Computed values

When an O atom (bonded to 4 Zn; 3.35 Å from the defect) at an O vacancy holding one H (charge -1; as H on metal; the missing O was bonded to 1 In, 1 Ga and 2 Zn; nearest metals Zn at 1.5 Å, Ga at 1.7 Å, Zn at 2.0 Å, In at 2.6 Å and Ga at 3.5 Å) in amorphous phase of In-Ga-Zn-O with 1:3:6 cation stoichiometry is calculated with LAK on r2SCAN geometries (remark: such values missed their lab check; a learned potential made the glass; metals trap two of the electrons, and in HSE06 such forms are almost never as stable as charge +1), the ¹⁷O NMR quadrupolar coupling parameter C_Q is 1.52 MHz.

We ran r2SCAN with semicore states on an O atom (bonded to 2 Ga and 1 Zn at 1.79 to 2.03 Å) in a-GaZnO (Ga:Zn = 1:1) (defect-free quenched configuration #3) (remark: such values missed their lab check; a learned potential made the glass) and found that its ¹⁷O NMR quadrupolar coupling parameter C_Q is -4.33 MHz.